Simulation summary

When PI5 [P4/nmm] is calculated with BEEF-vdW (remark: doubtful: it relaxed to a cell whose proportions differ from the given one's by over 8%), the volume is 47 Å³/atom. When VB3 [R-3m] (uniaxial strain ∥ [1-100]: +1.6%) is calculated with DFT-r2SCAN, the volume is 8 Å³/atom.